ZnC2H6 (P21/c) by r²SCAN+rVV10 → nearest neighbours (C–H) 1.09 Å, nearest neighbours (Zn–C) 1.93 Å